Calculated properties

Crystal, Case, Theory, Remark, Simultaneous adsorption energy of both reactant molecules (below zero when bound) [eV]
amorphous SiO2 with 4.1 Si-CH3 per nm², "etch step (*O)3Si(CH3) + HF(g) + HF(g) → (*O)3SiF + CH4(g) + HF(g) (HF replacing CH3, with a second HF as the proton's relay), at the Si that starts bonded to O at 1.62, O at 1.64, O at 1.67 and C at 1.85 Å, whose 1.85 Å bond breaks, 1.45 nm² cell", rev-vdW-DF2//r2SCAN+rVV10, not checked against measurements; one patch of a glass that a learned potential made; one site of one small amorphous model, -0.88